Calculated properties

Ag9Ga2Sn16 (space group Cm), close pair
functional: AM05
D(E) averaged from about 0.4 eV below to about 0.4 eV above EF: 0.391 states/eV per atom

Al3MnSc3Si2 (space group P31m), Sb-on-Si substitution, 1 in 6
functional: DFT-HSE06
remark: not the ground state
D(E) averaged from about 0.4 eV below to about 0.4 eV above EF: 0.386 states/eV per atom
spin polarization ratio near the Fermi energy: -11.49 %
highest spin magnetic moment among all atomic sites: 3.497 Bohr magnetons

Sb2TaTi5 (space group P-4m2), neutral Ti vacancy (site 2 of 2), 32-atom cell
functional: mBEEF
D(E) averaged from about 0.4 eV below to about 0.4 eV above EF: 1.221 states/eV per atom

AsLaPd (space group P63/mmc), Ge-on-As substitution, 1 in 8
functional: BEEF-vdW
remark: doubtful: the average over energy may be far from the value at the Fermi level itself, and can even change the other way
D(E) averaged from about 0.4 eV below to about 0.4 eV above EF: 0.264 states/eV per atom